Simulation summary

r2SCAN+rVV10 predicts that a gain peak (mostly the O-H stretch of weakly hydrogen-bonded OH bonded to two Al; the lower in wavenumber of 2 such) in the infrared difference spectrum (after less before, reacting groups only, field normal to the surface, 20 cm-1 line width) of the step O-H* + HfBr4 → O-HfBr3* + HBr on surface-hydroxylated α-Al₂O₃(0001) with bridge-bonded OH at an areal density of 15.3 nm⁻² (1.4 nm² supercell) (remark: not checked against measurements; the product may have lower forms) has an infrared intensity gained (per cell, as that of one line of the same height) of 130 km/mol.

r2SCAN+rVV10 predicts that a gain peak (mostly the O-H stretch of OH bonded to two Zn) in the infrared difference spectrum (after less before, reacting groups only, field normal to the surface, 20 cm-1 line width) of the step O-H* + O-SiH3* → (O)2SiH2* + H2 (earlier: SiH3(NiPr2) binds at O-H and loses NiPr2 as HNiPr2) on a-InGaZnO₄ surface at a coverage of 6.9 OH/nm² (1.2 nm² supercell) (remark: not checked against measurements; one small patch, and a learned potential made the glass; the product may have lower forms) has an infrared intensity gained (per cell, as that of one line of the same height) of 32 km/mol.

r2SCAN+rVV10 gives a gain peak (mostly the antisymmetric C-H stretch of CH3 bonded to Si) in the infrared difference spectrum (after less before, reacting groups only, field normal to the surface, 20 cm-1 line width) of the step O-H* + SiMe3(NMe2) → O-SiMe3* + HNMe2 on (2×1)-reconstructed Ge(100) surface with each dimer capped by one OH and one H and all OH on the same side of the row (1.3 nm² supercell) (remark: not checked against measurements; the product may have lower forms) an infrared intensity gained (per cell, as that of one line of the same height) of 17 km/mol.

r2SCAN+rVV10 gives a gain peak (mostly the O-H stretch of OH bonded to Si) in the infrared difference spectrum (after less before, reacting groups only, field normal to the surface, 20 cm-1 line width) of the step O-HfBr3* + H → O-HfBr2* + HBr (earlier: HfBr4 binds at O-H and loses Br as HBr) on (101)-oriented alpha-cristobalite SiO₂ with 4.9 Q3 Si-OH surface sites per nm² (1.6 nm² supercell) (remark: not checked against measurements; the product may have lower forms) an infrared intensity gained (per cell, as that of one line of the same height) of 45 km/mol.

r2SCAN+rVV10 predicts that a gain peak (mostly the symmetric C-H stretch of CH3 bonded to Si) in the infrared difference spectrum (after less before, reacting groups only, field normal to the surface, 20 cm-1 line width) of the step N-H* + SiMe3(NMe2) → N-SiMe3* + HNMe2 on AlN(10-10), with one NH2 on each top Al and one H on each top N (0.9 nm² cell) (remark: not checked against measurements; the product may have lower forms) has an infrared intensity gained (per cell, as that of one line of the same height) of 2.9 km/mol.

r2SCAN+rVV10 predicts that a gain peak (mostly the scissor of BH2 bonded to Ge) in the infrared difference spectrum (after less before, reacting groups only, field normal to the surface, 20 cm-1 line width) of the step BH3(g) → BH2* + H* (at two bonded surface atoms (bare Ge and bare Ge)) on otherwise H-terminated Si(110) (1.3 nm² supercell) (remark: not checked against measurements; the product may have lower forms) has an infrared intensity gained (per cell, as that of one line of the same height) of 15 km/mol.

r2SCAN+rVV10 predicts that a gain peak (mostly the C-H stretch of CH3 bonded to N; the 2nd highest in wavenumber of 3 such) in the infrared difference spectrum (after less before, reacting groups only, field normal to the surface, 20 cm-1 line width) of the step Ti(NMe2)4 → Ti(NMe2)3* + NMe2* on p(2×2)-O on Ru(0001) at a quarter monolayer in hcp hollows (1.0 nm² supercell) (remark: not checked against measurements; the product may have lower forms) has an infrared intensity gained (per cell, as that of one line of the same height) of 2.2 km/mol.

r2SCAN+rVV10 gives a gain peak (mostly the scissor of NH2 bonded to Si; the higher in wavenumber of 2 such) in the infrared difference spectrum (after less before, reacting groups only, field normal to the surface, 20 cm-1 line width) of the step N-H* + HfBr4 → N-HfBr3* + HBr on β-Si₃N₄(0001) with 6.0 NH₂/nm² and 6.0 NH/nm² (1.5 nm² supercell) (remark: not checked against measurements; the product may have lower forms) an infrared intensity gained (per cell, as that of one line of the same height) of 30 km/mol.